DFT results

Crystal & Space group & Functional & Volume per atom [Å^3/atom] \\
\hline
Ba$_{3}$WSe$_{6}$ & No. 225 & vdW-DF & 35.3 \\
In2GaP3 & Cm & PBE+D3 & 24.4 \\